Computed values

* ordered Ge0.625Sn0.375 (P3m1), ε_biax = -2% in the (11-20) plane: PET-OMat-S (machine-learned potential) mean atomic volume 27.8 Å³ per atom